Simulation summary

At the DFT-PBEsol level, trigonal MoTiN2 (space group P-3m1, No. 164) shows a lowest zone-centre optic mode frequency (negative when imaginary) of 234.6 cm^-1.
According to DFT-r2SCAN, monoclinic SiO2 (010) (space group Cc, No. 9) (8.7 Å film) has a mean nearest-neighbour distance of 1.569 Å, a film thickness (nucleus to nucleus) of 7.273 Å and a minimum atomic pair distance r_min of 1.527 Å.